First-principles data

Calculations on Ga3B3As2N4 in Cm with DFT (LDA) yield a calculated band gap of 1.60 eV.
Calculations on Mg3ZnS4 in Pm-3m with SCAN yield a calculated band gap of 0.54 eV.
With HSEsol, we obtain for the (11-20) surface of NaBeAs in P63/mmc (3.8 Å film) a calculated band gap of 2.31 eV.
With DFT-PBEsol, we obtain for the V5S4 (110) surface in No. 87 (18.8 Å film) a calculated band gap of 0.00 eV.